Calculated properties

| Compound | Case | Theory | Remark | Minimum removal energy over the sites sampled, any ligands coming from the surface [eV] |
|---|---|---|---|---|
| Si$_{0.5}$Ge$_{0.5}$(100)-(2×1), with one H on each dimer atom, after adsorbing 4.9 HCl per nm² | removal of one surface atom as SiCl4(g), 1.23 nm² cell | rev-vdW-DF2//r2SCAN+rVV10 | not checked against measurements; a rebuilt layer, which a real surface needn't reach; an upper bound; one random arrangement of the alloy | 1.35 |
| Br-exchanged Si(100)-(2×1):H (one H per dimer atom) with 3.4 H per nm² converted to Br | removal of one surface atom as SiBr4(g), 1.18 nm² cell | RPBE//r2SCAN+rVV10 | not checked against measurements; an upper bound | 5.71 |
| initially clean Cu(110) after adsorption of 11.2 F atoms per nm² | removal of one surface atom as Cu(g), 0.72 nm² cell | r2SCAN+rVV10 | not checked against measurements; a rebuilt layer, which a real surface needn't reach; an upper bound | 4.16 |